DFT results

amorphous Ga2O3 (a-Ga2O3), Ga atom (with a share of the trapped electrons; neighbours O at 1.86, 1.88 and 2.12 Å; nearest metal Ga at 2.37 Å; 1.75 Å from the defect) at an O vacancy with one H 3.0 Å away (charge -1; as H on metal; the missing O was bonded to 3 Ga; the metals nearest to the vacant site are Ga at 1.0 Å, Ga at 1.8 Å, Ga at 2.5 Å, Ga at 3.0 Å and Ga at 3.2 Å) by LAK on r2SCAN geometries (remark: such values missed their lab check; a learned potential made the glass; metals trap two of the electrons; includes a lasting rearrangement of the glass) => C_Q(⁷¹Ga) -35.2 MHz, quadrupole asymmetry parameter η 0.85
a-InGaZnO (In:Ga:Zn = 1:2:1), Ga atom (bonded to 4 O; 3.87 Å from the defect) at an O vacancy holding one H (charge +1; as H on metal; the missing O was bonded to 1 In, 1 Ga and 1 Zn; nearest metals Ga at 1.8 Å, Zn at 2.3 Å, In at 2.6 Å, Ga at 3.2 Å and Zn at 3.3 Å) by LAK on r2SCAN geometries (remark: such values missed their lab check; a learned potential made the glass) => C_Q(⁷¹Ga) 22.0 MHz
amorphous indium-gallium oxide (1:2 In:Ga), Ga atom (bonded to 4 O; 3.63 Å from the defect) at an O vacancy holding one H (charge +1; as H on metal; the missing O was bonded to 2 Ga; nearest metals Ga at 1.8 Å, Ga at 2.0 Å, Ga at 2.7 Å, In at 3.3 Å and In at 3.6 Å) by LAK on r2SCAN geometries (remark: such values missed their lab check; a learned potential made the glass) => C_Q(⁷¹Ga) 20.4 MHz
amorphous indium-gallium oxide (1:1 In:Ga), Ga atom (bonded to 5 O at 1.84 to 2.24 Å), pristine structure from quench run 5 by HSE06 on r2SCAN geometries (remark: such values missed their lab check; a learned potential made the glass) => C_Q(⁷¹Ga) -17.3 MHz
a-InGaZnO (In:Ga:Zn = 1:3:6), Ga atom (bonded to 4 O; 3.45 Å from the defect) at an O vacancy holding one H (charge -1; as H on metal; the missing O was bonded to 2 Ga and 2 Zn; nearest metals Zn at 1.8 Å, Zn at 2.2 Å, Ga at 2.7 Å, Ga at 3.1 Å and Ga at 3.4 Å) by HSE06 on r2SCAN geometries (remark: such values missed their lab check; a learned potential made the glass; it may ionize in a larger cell; metals trap two of the electrons, and in HSE06 such forms are almost never as stable as charge +1) => C_Q(⁷¹Ga) 19.2 MHz
amorphous gallium-zinc oxide (1:2 Ga:Zn), Ga atom (bonded to 4 O; 3.74 Å from the defect) at interstitial H (charge -1; as H on metal; nearest metals Zn at 1.7 Å, Ga at 1.8 Å, Ga at 2.7 Å, Zn at 2.8 Å and Zn at 3.0 Å) by LAK on r2SCAN geometries (remark: such values missed their lab check; a learned potential made the glass; usually not the lowest form at this charge; includes a lasting rearrangement of the glass; the sign means little, as η is near 1) => C_Q(⁷¹Ga) 14.4 MHz
a-InGaZnO (In:Ga:Zn = 1:1:2), Ga atom (bonded to 4 O; 3.16 Å from the defect) at an O vacancy holding one H (charge +1; as H on metal; the missing O was bonded to 1 In and 2 Zn; nearest metals Zn at 1.9 Å, Zn at 1.9 Å, In at 2.8 Å, Ga at 3.2 Å and Ga at 3.4 Å) by LAK on r2SCAN geometries (remark: such values missed their lab check; a learned potential made the glass) => C_Q(⁷¹Ga) 30.8 MHz
amorphous indium-gallium oxide (1:5 In:Ga), Ga atom (bonded to 4 O; 3.43 Å from the defect) at an O vacancy (charge 0; the missing O was bonded to 3 Ga; nearest metals Ga at 1.7 Å, Ga at 2.2 Å, Ga at 2.2 Å, Ga at 3.4 Å and Ga at 3.5 Å) by LAK on r2SCAN geometries (remark: such values missed their lab check; a learned potential made the glass; includes a lasting rearrangement of the glass; the sign means little, as η is near 1) => C_Q(⁷¹Ga) -13.6 MHz
a-InGaZnO (In:Ga:Zn = 3:2:1), Ga atom (bonded to 4 O; 3.08 Å from the defect) at interstitial H (charge +1; as a hydroxyl; nearest metals Ga at 2.4 Å, Zn at 2.5 Å, Ga at 2.8 Å, Zn at 2.9 Å and Ga at 3.1 Å) by HSE06 on r2SCAN geometries (remark: such values missed their lab check; a learned potential made the glass) => C_Q(⁷¹Ga) -18.9 MHz
amorphous gallium-zinc oxide (1:1 Ga:Zn), Ga atom (bonded to 4 O; to 5 O without the defect; 2.83 Å from the defect) at an O vacancy with one H 3.9 Å away (charge -1; as H on metal; the missing O was bonded to 3 Ga; the metals nearest to the vacant site are Ga at 1.3 Å, Ga at 1.5 Å, Zn at 1.8 Å, Zn at 3.2 Å and Zn at 3.3 Å) by LAK on r2SCAN geometries (remark: such values missed their lab check; a learned potential made the glass; metals trap two of the electrons) => C_Q(⁷¹Ga) 12.6 MHz
amorphous gallium-zinc oxide (1:5 Ga:Zn), Ga atom (bonded to 4 O; 3.22 Å from the defect) at an O vacancy with one H 2.8 Å away (charge -1; as H on metal; the missing O was bonded to 1 Ga and 2 Zn; the metals nearest to the vacant site are Zn at 1.5 Å, Ga at 1.6 Å, Zn at 1.9 Å, Zn at 3.2 Å and Zn at 3.5 Å) by LAK on r2SCAN geometries (remark: such values missed their lab check; a learned potential made the glass; metals trap two of the electrons, and in HSE06 such forms are almost never as stable as charge +1) => C_Q(⁷¹Ga) 15.0 MHz
a-InGaZnO (In:Ga:Zn = 2:3:1), Ga atom (bonded to 4 O at 1.83 to 1.89 Å), pristine structure from quench run 4 by HSE06 on r2SCAN geometries (remark: such values missed their lab check; a learned potential made the glass) => C_Q(⁷¹Ga) 12.0 MHz
amorphous In-Ga-Zn oxide (In:Ga:Zn = 5:1:6), Ga atom (bonded to 4 O; 2.47 Å from the defect) at an O vacancy holding two H (charge +2; as one H on metal and a hydroxyl; the missing O was bonded to 4 Zn; nearest metals Zn at 1.9 Å, Zn at 1.9 Å, Zn at 2.0 Å, Zn at 2.0 Å and Ga at 3.6 Å) by r²SCAN (remark: such values missed their lab check; a learned potential made the glass) => C_Q(⁷¹Ga) -11.8 MHz, quadrupole asymmetry parameter η 0.60
a-InGaZnO (In:Ga:Zn = 1:4:1), Ga atom (bonded to 4 O; 2.73 Å from the defect) at interstitial H (charge -1; as a hydroxyl; nearest metals In at 2.4 Å, Ga at 2.5 Å, Ga at 2.7 Å, In at 2.8 Å and In at 2.8 Å) by HSE06 on r2SCAN geometries (remark: such values missed their lab check; a learned potential made the glass; metals trap two of the electrons, and in HSE06 such forms are almost never as stable as charge +1; includes a lasting rearrangement of the glass) => C_Q(⁷¹Ga) -8.9 MHz
a-InGaZnO4 (cooling rate 3 K/ps), Ga atom (bonded to 6 O; 3.31 Å from the defect) at interstitial H (charge -1; as a hydroxyl; nearest metals Ga at 2.4 Å, Zn at 2.4 Å, In at 2.5 Å, In at 2.8 Å and Ga at 3.3 Å) by r²SCAN (remark: such values missed their lab check; a learned potential made the glass; it may ionize in a larger cell; metals trap two of the electrons, and in HSE06 such forms are almost never as stable as charge +1; includes a lasting rearrangement of the glass) => C_Q(⁷¹Ga) 9.8 MHz, quadrupole asymmetry parameter η 0.29
amorphous In-Ga oxide (In:Ga = 2:1), Ga atom (bonded to 4 O at 1.80 to 1.90 Å) (the higher in coupling of 2 such), defect-free, quenched sample 4 by r²SCAN (remark: such values missed their lab check; a learned potential made the glass) => C_Q(⁷¹Ga) 22.8 MHz, quadrupole asymmetry parameter η 0.87